Simulation summary

SrYAgTeSe2 [Cmcm] by r2SCAN+rVV10 => shortest Ag–Se distance 2.62 Å, shortest Ag–Te distance 2.75 Å, shortest Y–Se distance 2.91 Å, shortest Sr–Se distance 3.22 Å
C16H14N2NiO5 [P-1] by r2SCAN+rVV10 => shortest H–O distance 0.99 Å, shortest H–C distance 1.08 Å, shortest C–O distance 1.25 Å, shortest N–C distance 1.32 Å, minimum C–C interatomic distance 1.36 Å, shortest Ni–O distance 2.02 Å